Calculated properties

At the r²SCAN level, Y6RuS4 (Cmcm, orthorhombic) shows a ΔHf of -1.74 eV atom⁻¹.
According to r²SCAN, K4P4O8N4H4·4H2O (P2_1/c, monoclinic) has a ΔHf of -1.48 eV atom⁻¹.
According to r²SCAN, Ti3Ru2Pt (P4/mmm, tetragonal) has a ΔHf of -0.82 eV atom⁻¹.
At the r²SCAN level, Bi11O16(PO4) (P1, triclinic) shows a ΔHf of -1.35 eV atom⁻¹.
At the r²SCAN+rVV10 level, PrSm3S6 (P2_1/m, monoclinic) shows a ΔHf of -2.41 eV atom⁻¹.
According to r²SCAN, FeNi9Al2 (P4/mmm, tetragonal) has a ΔHf of -0.33 eV atom⁻¹.
According to r²SCAN, Li6Sb2S7 (C2/m, monoclinic) has a ΔHf of -0.98 eV atom⁻¹.
According to r²SCAN, BaMg2F6 (P4/mmm, tetragonal) has a ΔHf of -3.92 eV atom⁻¹.